DFT results

TaPd2 (space group Immm), palladium-site arsenic (As_Pd), 1 in 18 by r²SCAN => energy of substitution 0.62 eV
Y4CS3 (space group I4/mmm), sulfur-site selenium (Se_S) (site 1 of 2), 1 in 12 by r²SCAN => energy of substitution 0.66 eV
WMoSTe3 (space group P3m1), sulfur-site phosphorus (P_S) (next to 3 Mo), 1 in 6 by HSE06 (remark: doubtful: it includes the strain energy of another functional's geometry) => energy of substitution 1.30 eV
Hf3ZrSe3Te5 (space group P3m1), tellurium-site chlorine (Cl_Te) (site 1 of 5), 1 in 20 by PET-MAD-S 1.6 (machine-learned potential) (remark: doubtful: it includes the strain energy of another functional's geometry) => energy of substitution -1.43 eV
Ba2BiTaO6 (space group R-3), Zr substituting for Bi, 1 in 4 by HSE06 (remark: doubtful: it includes the strain energy of another functional's geometry) => energy of substitution -5.00 eV
AgIn3As2S2 (space group P-4m2), arsenic-site phosphorus (P_As), 1 in 8 by r²SCAN => energy of substitution 0.00 eV
SrBi2O4 (space group C2/m), bismuth-site sodium (Na_Bi) (site 2 of 2), 1 in 8 by LDA (remark: doubtful: it includes the strain energy of another functional's geometry) => energy of substitution 2.47 eV
HfZr2PtTe8 (space group P3m1), Bi substituting for Te (site 3 of 8), 1 in 32 by rVV10 => energy of substitution 1.46 eV
Ta4Nb3V (space group P4/mmm), niobium-site lead (Pb_Nb) (14-fold site), 1 in 12 by rev-vdW-DF2 (remark: doubtful: it includes the strain energy of another functional's geometry) => energy of substitution 1.18 eV
Rh2Al5 (space group P63/mmc), rhodium-site tungsten (W_Rh) (12-fold site), 1 in 8 by PET-OMat-S (machine-learned potential) => energy of substitution 2.65 eV
Ag2TlAlS4 (space group I-4), aluminum-site germanium (Ge_Al), 1 in 4 by HSE06 (remark: doubtful: it includes the strain energy of another functional's geometry) => energy of substitution 3.01 eV
orthorhombic AgCNS (space group Pnnm), sulfur-site germanium (Ge_S), 1 in 8 by r²SCAN+D3(BJ)+SOC => energy of substitution 1.99 eV
RuNi3Si8 (space group Fmmm), silicon-site arsenic (As_Si), 1 in 16 by rMS-RPBEl (remark: doubtful: it includes the strain energy of another functional's geometry) => energy of substitution 0.63 eV
SrCa5S6 (space group C2/m), sulfur-site antimony (Sb_S) (site 1 of 2), 1 in 18 by r²SCAN+D3(BJ) => energy of substitution 4.70 eV
HfTiGaC (space group P-3m1), B substituting for C (next to 6 Ti), 1 in 8 by HSE06 (remark: doubtful: it includes the strain energy of another functional's geometry) => energy of substitution 1.20 eV
Ca5Ge3 (space group I4/mcm), germanium-site lead (Pb_Ge) (8-fold site), 1 in 12 by HSE06 => energy of substitution -0.30 eV
hexagonal ZrP (space group P63/mmc), B substituting for P (site 1 of 2), 1 in 16 by r²SCAN => energy of substitution 1.72 eV
MgCuMn3O8 (space group C2/m), manganese-site antimony (Sb_Mn) (site 1 of 2), 1 in 6 by r²SCAN (remark: doubtful: it includes the strain energy of another functional's geometry) => energy of substitution 1.31 eV
monoclinic Y2O3 (space group C2/m), Ta substituting for Y (site 2 of 3), 1 in 18 by r²SCAN => energy of substitution 5.10 eV
AgCu (space group R-3m), copper-site zinc (Zn_Cu), 1 in 16 by PET-OMat-S (machine-learned potential) => energy of substitution -0.45 eV
ZnGa3Al12 (space group P4/mmm), aluminum-site indium (In_Al) (site 3 of 5), 1 in 24 by PBEsol => energy of substitution 0.58 eV
YScZn6 (space group P4/mmm), zinc-site copper (Cu_Zn) (next to 8 Zn), 1 in 24 by PET-MAD-S 1.6 (machine-learned potential) => energy of substitution 0.07 eV
LaV2Si2C (space group P4/mmm), Pb substituting for Si, 1 in 8 by LDA => energy of substitution 1.92 eV
PtPd5As (space group P4/mmm), arsenic-site gallium (Ga_As), 1 in 4 by r²SCAN+SOC (remark: doubtful: it includes the strain energy of another functional's geometry) => energy of substitution -0.31 eV
orpiment (As2S3) (space group P21/c), sulfur-site tellurium (Te_S) (site 1 of 3), 1 in 24 by optB86b-vdW (remark: doubtful: it includes the strain energy of another functional's geometry) => energy of substitution 0.51 eV
Zr3GeO8 (space group I-42m), germanium-site lithium (Li_Ge), 1 in 4 by r²SCAN+rVV10 => energy of substitution 7.34 eV
Ti2CSi MAX phase, silicon-site tin (Sn_Si), 1 in 8 by r²SCAN+rVV10 => energy of substitution 0.49 eV
SrRh2B2N (space group I4/mmm), strontium-site potassium (K_Sr), 1 in 5 by AM05 (remark: doubtful: it includes the strain energy of another functional's geometry) => energy of substitution 2.75 eV
TaMoN (space group P4/nmm), Zr substituting for Mo, 1 in 8 by PET-OMat-S (machine-learned potential) => energy of substitution 0.58 eV
YPdAl5 (space group P4/mmm), Ag substituting for Pd, 1 in 4 by SG4 => energy of substitution 2.25 eV
Cu5In (space group P-62m), indium-site cadmium (Cd_In), 1 in 6 by r²SCAN (remark: doubtful) => energy of substitution 0.17 eV
TaMoS3Te (space group Pm), Cl substituting for S (site 1 of 6), 1 in 12 by optB88-vdW => energy of substitution 0.62 eV